DFT results

Calculations on La on Ca's site in Ca3ZrSi2O9 in P21/c (site 4e at 0.12 0.17 0.09) with HSE06 yield a (0/+) defect level above the top of the valence band of 5.55 eV, a (0/+) defect level below the bottom of the conduction band of 0.79 eV, a (-/0) defect level above the top of the valence band of 5.81 eV, a (-/0) defect level below the bottom of the conduction band of 0.53 eV, a (2-/-) defect level above the top of the valence band of 6.24 eV and a (2-/-) defect level below the bottom of the conduction band of 0.09 eV. With r2SCAN with HSE06 band edges, we obtain for the Ga(Mg) defect in MgGa2GeN4 in #121 a (0/+) defect level above the top of the valence band of 3.39 eV and a (0/+) defect level below the bottom of the conduction band of 0.03 eV.